According to r2SCAN+rVV10, orthorhombic Y₅PtSb₂ (space group Pnma, orthorhombic) has an elastic constant (C11) of 102 GPa, an elastic constant (C12) of 54.3 GPa, an elastic constant (C13) of 34.3 GPa, an elastic constant (C22) of 123 GPa, an elastic constant (C23) of 56.5 GPa and an elastic constant (C33) of 116 GPa.
According to r²SCAN, tetragonal CaPaAsO₂ (space group I4mm, tetragonal) has an electron mass (in the ab plane) of 0.37 m_e and an electron mass (along c) of 6.7 m_e.